Simulation summary

When substitutional vanadium on the gallium site in gallium(III) arsenide (GaAs) (minimum-energy configuration at every charge state) is calculated with r2SCAN meta-GGA, the relaxation volume (charge -1, Fermi level at the valence band top) is 3.9 Å³, the relaxation volume (charge -1, Fermi level at the conduction band bottom) is -13.9 Å³, the slope of the formation energy with tensile biaxial strain in the (001) plane (charge -1, Fermi level at the valence band top) is -20 meV/%, the slope of the formation energy with tensile strain under uniaxial stress along [110] (charge -1, Fermi level at the valence band top, minimum over orientations) is -23 meV/% and the slope of the formation energy with tensile strain under uniaxial stress along [110] (charge -1, Fermi level at the valence band top, maximum over orientations) is 3 meV/%.
We ran optB88-vdW//rev-vdW-DF2 on CH2C* → CHC* + H* on Rh(100) (remark: not checked against measurements) and found that its reaction energy (each species adsorbed separately) is -0.10 eV.
When CO* → C* + O* on CO-precovered Ir(111) (3.9 CO/nm²) (slab cell with a surface area of 1.03 nm²) is calculated with r²SCAN+rVV10//rev-vdW-DF2 (remark: not checked against measurements), the reaction energy (each species adsorbed separately) is 1.11 eV.
When the K_i-C_O complex in quartz (silicon dioxide) [P3_221] (M_tot = 0 μ_B at q = +3, M_tot = 1 μ_B at q = +2) is calculated with HISS (remark: it has rearranged away from the named sites; the same atoms are lower as another defect; the pair isn't bound at some charges; an unsure charge correction; this method missed its lab check), the transition level above valence band (+3/+2) is 1.32 eV and the transition level below conduction band (+3/+2) is 7.65 eV.
We ran PBEsol ΔSCF on r²SCAN+rVV10 geometries on a Si atom (bonded to 2 H and 2 Cl, and to O of the surface) of intact adsorbed SiH2Cl2 on anatase TiO2(001) hydroxylated to 4.7 terminal OH groups/nm² (adsorbate coverage of 0.78 per nm²) (remark: not checked against measurements; the real surface's full reconstruction is left out; partly dissociated, with a bond stretched by over 18%) and found that its core-level Si 2p3/2 binding-energy shift (relative to Si bonded to 2 H and 2 Cl in gaseous SiH2Cl2) is -1.31 eV.
We ran r²SCAN + T-matrix and Boltzmann transport on the point defect Fe_i in m-zirconium dioxide (q = +3, S = 3/2, n_def = 1×10²⁰ cm⁻³, without phonon–carrier scattering, orientational average) (remark: this method missed its lab check on dopants that give free carriers; the defect's scattering is probably a little low; leaves out scattering by the defect's spin or reorientation; the host's anharmonic force constants fit less well than usual) and found that its lattice thermal conductivity at 300 K (free paths limited by boundaries to 20 nm) is 4.42 W/(m K), its lattice thermal conductivity at 300 K (free paths limited by boundaries to 100 nm) is 6.21 W/(m K) and its lattice thermal conductivity at 300 K (free paths limited by boundaries to 1000 nm) is 8.04 W/(m K).
We ran r2SCAN meta-GGA on a •N≡Si2Ga dangling bond with an added H, near the interface of Si3N4 on polar-face Al0.25Ga0.75N (1.3 Å into a-Si3N4 from interface 1, where Si3N4 meets the metal-polar (0001) face of Al0.25Ga0.75N) (remark: one site in one model; a lower structure may be missing; not checked against measurements) and found that its binding energy (positive if bound) relative to interstitial H 5.7 Å into the amorphous Si3N4 (Fermi level at mid-gap of Al0.25Ga0.75N) is 1.33 eV.
When substitutional vanadium on the silicon site in sinoite (disilicon dinitride oxide) (M_tot = 1 μ_B at q = 0, M_tot = 2 μ_B at q = -1) is calculated with HISS (remark: such values missed their lab check), the emission width at 0 K (electron capture at charge 0) is 0.64 eV and the emission width at 0 K (hole capture at charge -1) is 0.64 eV.